Calculated properties

Formula  Space group  Case  Functional  Cleavage energy [J m⁻²]
SbAsTe3  Pnma  2D sheet, 3 monolayers  HSE06+D3  0.30